Q: What does MACE-MPA-0 (machine-learned potential) give for hexagonal strontium vanadium boride (SrVB₄) (space group P6/mmm)?
A: The min. optical phonon freq. at Γ (imag. as negative) is 140.4 cm^-1.

Q: What does LAK give for cubic intermetallic RhPt₃ (space group Pm-3m) (+2.4% equibiaxial strain in (001), other strain components zero)?
A: The electronic DOS in a window of about ±0.2 eV centered on the Fermi energy is 1.946 states/eV per atom, the average electron speed at the Fermi level is 3.111 10⁵ m/s, the E(ε) − E(0) is 23.13 meV/atom and the mean in-plane normal stress in the tension-positive convention is 9.431 GPa.

Task: estimate the HSE06 result for CsAcS2 (space group P63/mmc).
Answer: calculated direct gap Eg,dir 3.788 eV, isotropic shear modulus μ (Hill approximation) 18.85 GPa, Hill-averaged Young's modulus 47.96 GPa, elastic modulus C11 67.95 GPa, elastic modulus C12 24.64 GPa and elastic modulus C13 19.24 GPa

Task: estimate the LDA result for trigonal ordered ZrS₀.₅Te₁.₅ (space group P-3m1).
Answer: electronic DOS in a window of about ±0.4 eV centered on the Fermi energy 0.312 states/eV per atom

Q: What does PBEsol give for monoclinic FeS₂Sc₄Se (space group P2/m)?
A: The bulk elastic modulus is 90 GPa.

Q: What does HSEsol give for trigonal tin platinum telluride (Sn₂PtTe₆) (space group P-3m1)?
A: The electronic DOS in a window of about ±0.2 eV centered on the Fermi energy is 0.232 states/eV per atom.

Q: What does PET-OMat-S (machine-learned potential) give for orthorhombic ordered ZnSe₀.₁₂₅Te₀.₈₇₅ (space group Pmm2) (shear strain of +3.6% between the [100] and [001] directions)?
A: The E(ε) − E(0) is 3.373 meV/atom and the shearing stress (τ) is 1.054 GPa.

Q: What does r²SCAN+D3(BJ) give for rhombohedral H₂O₂U (space group R-3m)?
A: The electron effective mass is 3.07 mₑ.